First-principles data

Crystal & Space group & System & Functional & Remark & Result & lab value \\
\hline
wurtzite cadmium telluride & - & - & PET-MAD-S 1.6 (machine-learned potential) & - & elastic stiffness coefficient c$_{44}$ 11.02 GPa; Poisson's ratio (Hill) 0.344; longitudinal sound speed in the polycrystalline material 3.134 km/s; isotropic aggregate V$_S$ 1.530 km/s; Debye temperature from elastic constants 156.1 K & CdTe (F-43m): longitudinal speed of sound = 3.08 km/s; CdTe (sphalerite, F-43m): Debye temperature = 158 K (best fit to thermal property data); CdTe (zincblende, F-43m): Poisson's ratio = 0.41, transverse speed of sound = 1.7 km/s (300 K) \\
NaMg & #59 & - & MACE-MPA-0 (machine-learned potential) & - & mean atomic volume 28.0 Å3/atom & - \\
MgAl$_2$O$_4$ (magnesium aluminate) & #74 & -1.2% biaxial strain parallel to (010) & DFT (PBE) & - & E$_{strain}$ 3.652 meV/atom; mean in-plane stress (negative in compression) -5.150 GPa & - \\
Sr$_2$RuNbO$_6$ & #87 & -0.75% biaxial strain parallel to (001) & hybrid DFT (HSE06) & - & calculated bandgap 0.00 eV & - \\
Al$_3$AsSb$_2$ & #119 & - & PET-MAD-S 1.6 (machine-learned potential) & - & mean atomic volume 27.2 Å3/atom & - \\
NaAgClBr & #160 & - & HSE06@PBE & - & calculated bandgap 3.61 eV & - \\
AgCuF$_4$ & #14 & +2.4% [001]/[010] shear strain & PBE+D3(BJ) & - & E$_{strain}$ -0.252 meV/atom; shear stress τ 0.157 GPa & - \\
SrMnPb2 & I4/mmm & - & DFT (PBEsol) & not the ground state & total magnetic moment per atom 0.93 μB per atom & - \\
CdCuO$_2$ & #123 & - & DFT (PBE) & - & elastic stiffness coefficient c$_{13}$ 56.94 GPa; elastic stiffness coefficient c$_{33}$ 177.4 GPa; elastic stiffness coefficient c$_{44}$ 20.70 GPa; Poisson's ratio (Hill) 0.344; longitudinal sound speed in the polycrystalline material 5.252 km/s; isotropic aggregate V$_S$ 2.561 km/s & - \\
ordered Sc$_{0.25}$Al$_{0.75}$N & #8 & - & DFT (PBEsol) & without LO-TO splitting & highest phonon wavenumber at q = 0 (without LO–TO splitting) 733 cm-1 & - \\
rutile SnO2 & P42/mnm & -1% biaxial strain in the (001) plane & HSEsol & - & calculated minimum vertical band gap 2.350 eV & unstrained SnO2 (tetragonal, P42/mnm): band gap = 3.6 eV \\
Ta$_2$NbN$_3$ & #155 & -1.6% biaxial strain parallel to (10$\bar{1}$0) & DFT (PBEsol) & - & E$_{strain}$ 14.19 meV/atom; mean in-plane stress (negative in compression) -13.37 GPa & - \\
CuSnSb$_2$ & #160 & - & DFT-LDA & - & enthalpy of formation 0.13 eV/atom & - \\
PbGe7 & P3m1 & +1% uniaxial strain along [0001] & SevenNet-0 (machine-learned potential) & - & E$_{strain}$ 0.246 meV/atom; uniaxial normal stress (compression negative) 0.277 GPa & - \\
ScIn$_3$O$_6$ & #146 & uniaxial [11$\bar{2}$0] strain of -1% & DFT-LDA & doubtful & hole eff. mass (directional harmonic avg.) 1.727 m_e & - \\
MoP (molybdenum phosphide) & #194 & relaxed from P63/mmc & LDA (VWN) & doubtful: it includes the strain energy of another functional's geometry & energy per atom referenced to the WC-type structure 24.90 meV/atom & - \\
ordered Au$_2$Sb$_{0.75}$As$_{0.25}$ & #99 & - & DFT (PBE) & doubtful: it includes the strain energy of another functional's geometry & enthalpy of formation 0.08 eV/atom & - \\
Pb3S2Se & P-3m1 & - & DFT (PBE) & doubtful & electron effective mass m* 0.14 m_e & - \\
ZrCrN$_2$ & #187 & - & DFT (PBEsol) & not the ground state & near-Fermi-level density of states (DOS, window half-width ≈ 0.2 eV) 0.575 states/eV per atom; Fermi-surface average of v$_F$ 3.562 10⁵ m/s; spin polarization near the Fermi level 25.74 %; largest local magnetic moment (spin contribution) 2.547 Bohr magnetons & - \\
Ti$_3$W$_4$ & #69 & uniaxial [001] strain of +1.6% & r2SCAN+rVV10 & - & near-Fermi-level density of states (DOS, window half-width ≈ 0.2 eV) 1.119 states/eV per atom & - \\
Fe$_2$PtNi & #166 & - & DFT (PBEsol) & - & mean atomic volume 12.3 Å3/atom & - \\
VFeNiB & I-4 & - & DFT (PBE) & - & mean atomic volume 10.0 Å3/atom & - \\
4H-silicon carbide & - & - & DFT (PBEsol) & - & length of lattice vector a 3.078 Å; length of lattice vector c 10.07 Å; ρ$_{calc}$ 3.223 g/cm³; mean NN distance 1.884 Å; d$_{min}$(Si–first shell) 1.883 Å; longest Si–neighbour distance in the first coordination sphere 1.894 Å & a = 3.081, c = 10.085 Å (4H), density = 3.21 g/cm³ (4-layer polytype, ceramic, sintered, mixed 4H/6H, powder with 0.6 wt% O) \\
TiSiO$_4$ (titanium orthosilicate) & #216 & - & DFT (r2SCAN) & - & mean atomic volume 20.5 Å3/atom & - \\